Within r2SCAN+rVV10, PtCu4Ti5 (P4/mmm) is found to have a net magnetic moment μ of 0.4 μB/atom.

Within PBEsol, α-Sr2VO4 (I4/mmm) (-0.5% biaxial strain in the (100) plane) is found to have a net magnetic moment μ of 0.1 μB/atom.

Within TM, CoCu (P3m1) is found to have a net magnetic moment μ of 0.8 μB/atom.

Within r2SCAN+rVV10, EuGe2P2 (R-3m) is found to have a net magnetic moment μ of 1.4 μB/atom.

SnMn2V (P4/mmm) was studied in LDA (remark: doubtful), where its net magnetic moment μ equals 0.6 μB/atom.

Fe3N2 (I4/mmm) (opposite spins on successive (100) layers) was studied in r²SCAN, where its net magnetic moment μ equals 0.0 μB/atom.

Within PBEsol, Ni3Zn (I4/mmm) (lattice fixed to that of NbNi3) is found to have a net magnetic moment μ of 0.3 μB/atom.

VW3S6Se2 (P3m1) (under 4 GPa) was studied in r2SCAN+D3(BJ), where its net magnetic moment μ equals 0.1 μB/atom.